Within r²SCAN+U+rVV10, trigonal NiS₂O₆F₂ (P3̄, No. 147) is found to have a mean force-constant self-term for Ni of 202 N/m, a mean force-constant self-term for S of 1310 N/m, a mean force-constant self-term for O of 418 N/m and a mean force-constant self-term for F of 228 N/m.
Within r²SCAN+rVV10, MnOSe (Pnma) (at 600 K) is found to have an a-axis phonon thermal conductivity κph of 18 W m-1 K-1, a lattice thermal conductivity along the b axis of 21 W m-1 K-1 and a phonon thermal conductivity parallel to c of 1.4 W m-1 K-1.
defect chalcopyrite HgAl₂Se₄ (I4̄, No. 82) was studied in r2SCAN, where its ΔE_hull equals 0.0 meV atom⁻¹, its cohesive energy (E_coh) equals 3.37 eV atom⁻¹, its D_calc equals 5.19 g/cm³ and its formation energy per atom including spin-orbit coupling equals -0.831 eV atom⁻¹. Measurements on HgAl2Se4 (spinel, Fd-3m) find a density of 6.06 g/cm³ (metastable high-pressure phase, X-ray density).
Within r²SCAN+SOC, cubic Cd₈Te₇Se (F4̄3m, No. 216) (remark: The undoped crystal's own electrons and holes change the coefficient by 10 μV/K or more up to 10¹⁸ per cm³ at 900 K, and the second set's often at heavier doping and lower temperature too. Those values hang on the gap, and on giving electrons and holes the same relaxation time. r2SCAN usually makes a gap too narrow. HSE06 gives these bands a gap of 1.12 eV) is found to have a ni(600 K) of 6.6e+15 cm^-3 and a ni(900 K) of 1.6e+17 cm^-3.
CuAuSn (I4/mmm) was studied in r2SCAN, where its median phonon energy weighted by contribution to the resistivity at 77 K equals 6.7 meV.
Within r²SCAN+U, Ce2SiO4Te (Pbcm) is found to have a maximum phonon frequency of 954 1/cm, a highest zone-centre LO frequency of 944 1/cm, an average phonon frequency of 340 1/cm, a Debye temperature from the mean lattice vibrational frequency of 652 K, a largest frequency gap in the phonon band structure of 243 1/cm and a zero-point vibrational energy of 63.2 meV atom⁻¹.
Within r²SCAN+rVV10 and r²SCAN, orthorhombic HgCd₂SeS₂ (Cmc2₁, No. 36) (remark: signs depend on the cell's orientation) is found to have a piezoelectric coefficient d15 of 20.0 pC/N, a piezoelectric coefficient d24 of 19.0 pC/N, a piezoelectric coefficient d31 of 5.9 pC/N, a piezoelectric coefficient d32 of 4.2 pC/N and a piezoelectric coefficient d33 of -9.6 pC/N.
monoclinic vanadium oxide V₂O₅ (C2/m, No. 12) (calculated at 300 K) was studied in r²SCAN+rVV10, where its cubic force at classical thermal amplitudes (% of harmonic) equals 16, its four-phonon percentage of the total scattering rate of heat-carrying phonons equals 12 and its percentage contribution of tunneling to thermal conductivity equals 4.